Formula  Space group  Case  Theory  Result
Ni4Cu4Ga  I4/mmm  -  r2SCAN  magnetic moment 0.00 μ_B/atom
Ca-Y-Cu compound CaYCu2  Amm2  -  r2SCAN  ε2^inter(3 eV) 5.7; ε2^inter(5 eV) 3.8
Li5NBr2  Immm  -  r2SCAN  DOS effective mass md* of the conduction band 0.38 m_e; conduction-band effective DOS at 300 K 5.9e+18 cm^-3; energy difference between the first and second conduction bands 2.01 eV; hole effective mass 6.9 m_e; mdh* 16 m_e; valence-band effective DOS at 300 K 1.7e+21 cm^-3
cadmium zinc telluride CdZn3Te4  P-43m  -  r2SCAN+rVV10 shifted to the HSE06 gap  direct absorption coefficient at 589 nm 1.4 per μm; ideal solar cell efficiency for a 0.5 μm thick absorber with direct absorption only 20.2 %
C24H22CuN4O10S2  P-1  -  r2SCAN+rVV10 shifted to the HSE06 gap  RI (long-wavelength limit) 1.78; ε∞ 3.16; RI at 589 nm 1.82; long-wavelength birefringence 0.411; birefringence at 589 nm 0.470; Abbe number 23
Y6Ge2Se3S  C2/m  -  r2SCAN  electron occupation of the 4d subshell per yttrium atom 2.0; electron occupation of the 4s subshell per germanium atom 1.3; centroid of the occupied Ge 4s PDOS (EF = 0) -8.47 eV; electron occupation of the 4p subshell per germanium atom 3.3; centroid of the occupied Ge 4p PDOS (EF = 0) -1.99 eV; electron occupation of the 4p subshell per selenium atom 4.7
Be2BrCl3  Cm  -  r2SCAN+rVV10 shifted to the HSE06 gap  photon energy hν at the 1 per micron onset of direct absorption 7.65 eV; calculated absorption threshold measured from the band-gap energy 0.31 eV; photon energy hν at the 10 per micron onset of direct absorption 8.09 eV; direct absorption coefficient at 589 nm 0.00 per μm; ideal solar cell efficiency for a 0.5 μm thick absorber with direct absorption only 0.0 %
LaAu4Ge  Cmcm  -  r2SCAN  calculated E_gap 0.00 eV
β-NdIr2Si2  -  -  r2SCAN  G 73.1 GPa; Young modulus 194 GPa; Poisson's ratio ν 0.33; density 11.3 g cm⁻³; hydrostatic bulk modulus 186 GPa; Ranganathan–Ostoja-Starzewski anisotropy index 0.08
platinum gallium tantalum oxide PtGaTaO6  P4_2nm  -  r2SCAN  volume 10.9 Å³/atom
ReP2H8Br6  Fm-3m  -  r2SCAN+rVV10  volume 18.7 Å³/atom
Y-Pd-Au compound YPd2Au  P4/mmm  -  r2SCAN  L* (CIELAB colour) 77; CIELAB a* 3; CIELAB b* -2; chroma C* 4
PtGeTe  Pmn2_1  -  r2SCAN  reflectance at 450 nm 55 %; reflectance at 550 nm 51 %; reflectance at 633 nm 54 %; reflectance at 650 nm 54 %
Ba6Pt2Se  R3  -  HSE06  calculated E_gap 0.00 eV
lithium strontium protactinium fluoride Li2SrPaF8  I-4  -  r2SCAN  size of the spin moment per protactinium atom with spin-orbit interaction included 0.75 Bohr magnetons; total spin magnetic moment with spin-orbit coupling 0.93 μB per formula unit
cesium chromium osmium oxide CsCrOsO6  P312  -  r2SCAN  mean Cs Bader volume 36.6 Å^3; mean Cr Bader volume 7.2 Å^3; mean Os Bader volume 9.4 Å^3; mean O Bader volume 15.0 Å^3
ScPtZn3  Pm-3m  -  r2SCAN  real part of the dielectric constant at a wavelength of 633 nm -4.8; ε″(633 nm) 14
barium ruthenium iridium oxide Ba2RuIrO6  R-3m  99Ru nuclear gamma resonance (NGR) spectrum  r2SCAN  isomeric shift of ruthenium referred to Ru metal -0.24 mm/s; Ru Mössbauer quadrupole coupling constant e²qQ -0.04 mm/s; Vzz(Ru) -0.55 ×10²¹ V/m²; η of the EFG at Ru 0.00
barium vanadium oxide Ba3V2O7  I4/mmm  -  r2SCAN+U  G 60.6 GPa; Young modulus 155 GPa; Poisson's ratio ν 0.28; density 6.17 g cm⁻³; hydrostatic bulk modulus 116 GPa; Ranganathan–Ostoja-Starzewski anisotropy index 0.60
yttrium palladium phosphide Y2Pd6P3  P-62m  -  r2SCAN  unscreened free-carrier plasma energy ħω_p 3.16 eV; unscreened plasma energy (minimum over polarisation directions) 2.92 eV; lowest plasmon excitation energy 13.68 eV; Q_LSP (−ε′/ε″) at 633 nm 0.03; αs (opaque sample) 43 %; luminous transmittance T_lum for a 10 nm thin film 25 %
cesium rubidium yttrium selenide CsRbY2Se4  P-6m2  -  r2SCAN+rVV10 shifted to the HSE06 gap  photon energy hν at the 1 per micron onset of direct absorption 3.55 eV; calculated absorption threshold measured from the band-gap energy 0.80 eV; photon energy hν at the 10 per micron onset of direct absorption 3.63 eV; direct absorption coefficient at 589 nm 0.00 per μm; ideal solar cell efficiency for a 0.5 μm thick absorber with direct absorption only 0.8 %
lanthanum palladium tin phosphide La2Pd4SnP3  P-4m2  -  r2SCAN  volume 19.1 Å³/atom
RbHg2AuCl8  P-1  -  r2SCAN+rVV10  electron occupation of the 3p subshell per chlorine atom 5.5; centre of gravity of the occupied Cl 3p states with respect to the top of the valence band -1.64 eV
Li-Au-Al compound Li3Au4Al  I4/mmm  -  r2SCAN  shortest Li–Au bond length 2.68 Å; shortest Au–Al bond length 2.69 Å